Calculated properties

BSc3N4 (Imm2); GAM; formation energy per atom: -0.70 eV per atom
Ti2AuAl (I4/mmm); RPA@r2SCAN; formation energy per atom: -0.43 eV per atom
RbNa2P (R3m); GGA-PBEsol; formation energy per atom: -0.25 eV per atom
Ca2Co3NiSi4 (C222); PET-OMat-S (machine-learned potential); formation energy per atom: -0.62 eV per atom
Sr2LiAgIn4Pb2 (Amm2); TM (remark: doubtful: it includes the strain energy of another functional's geometry); formation energy per atom: -0.31 eV per atom
TlFeF6 (R-3); SCAN (remark: doubtful: it includes the strain energy of another functional's geometry); formation energy per atom: -2.25 eV per atom
Na2ThF6 (Immm); GGA-PBEsol; formation energy per atom: -3.54 eV per atom
Fe3GaAl2 (P4/mmm); GGA-PBEsol; formation energy per atom: -0.29 eV per atom
GeTiO3 (I4/m); MS0 (remark: doubtful: it includes the strain energy of another functional's geometry); formation energy per atom: -2.36 eV per atom
ZrWMn4 (F-43m); RPA@r2SCAN; formation energy per atom: -0.09 eV per atom
Cu10AlIn (P-62m); GGA-PBEsol; formation energy per atom: -0.05 eV per atom
C26H12Se8 (P-1); rVV10; formation energy per atom: 0.17 eV per atom